First-principles data

compound & case & theory & remark & result \\
\hline
3-atom Sb cluster on the clean buckled-dimer Ge(100)-p(2×2) surface & putative global minimum, unreacted with the surface & rev-vdW-DF2 & the same calculation in r2SCAN+rVV10 missed its lab check & binding energy per atom against free atoms (positive if bound) 3.03 eV \\
Co_3 cluster on the clean m-ZrO$_{2}$($\bar{1}$11) surface & putative global minimum, unreacted with the surface & r2SCAN+rVV10 & this method missed its lab check & binding energy per atom against free atoms (positive if bound) 2.98 eV \\
supported Sn_5 cluster on a single layer of MoSe$_{2}$ & putative global minimum, unreacted with the surface & DFT-PBEsol & the same calculation in r2SCAN+rVV10 missed its lab check; the program warned about an electronic state & binding energy per atom against free atoms (positive if bound) 2.82 eV \\
6-atom Pd nucleus on a substrate-free MoS$_{2}$ monolayer with one S vacancy for every 16 top S sites & putative global minimum, unreacted with the surface & r2SCAN+rVV10 & this method missed its lab check & binding energy per atom against free atoms (positive if bound) 3.43 eV \\
Nb_6 cluster on the bare TiN(111) surface with Ti as the outermost layer & putative global minimum, unreacted with the surface & DFT-PBEsol & the same calculation in r2SCAN+rVV10 missed its lab check; a larger cell may hold a lower, longer shape; the program warned about an electronic state; the slab's magnetism may be an artefact & binding energy per atom against free atoms (positive if bound) 7.01 eV \\
5-atom Sb nanocluster on a single-layer 1T-PtSe$_{2}$ nanosheet & putative global minimum, unreacted with the surface & r2SCAN+rVV10 & this method missed its lab check & binding energy per atom against free atoms (positive if bound) 2.33 eV; energy to split into adsorbed clusters of 3 and 2 atoms 2.19 eV \\
Nb_4 cluster on graphene & putative global minimum, unreacted with the surface & rev-vdW-DF2 & the same calculation in r2SCAN+rVV10 missed its lab check; the program warned about an electronic state & binding energy per atom against free atoms (positive if bound) 4.45 eV \\
5-atom Nb nucleus on a Cu(100) substrate & putative global minimum, unreacted with the surface & DFT-PBEsol & the same calculation in r2SCAN+rVV10 missed its lab check; the program warned about an electronic state & binding energy per atom against free atoms (positive if bound) 6.29 eV \\
4-atom In cluster on bare C54-TiSi$_{2}$(001) & putative global minimum, unreacted with the surface & RPBE & the same calculation in r2SCAN+rVV10 missed its lab check; the thin slab distorts; the surface is metastable, as it has a lower form & binding energy per atom against free atoms (positive if bound) 2.08 eV \\
5-atom Pt nucleus on a Rh(111) substrate & putative global minimum, unreacted with the surface & DFT-PBEsol & the same calculation in r2SCAN+rVV10 missed its lab check; a larger cell may hold a lower, longer shape; the program warned about an electronic state & binding energy per atom against free atoms (positive if bound) 5.84 eV \\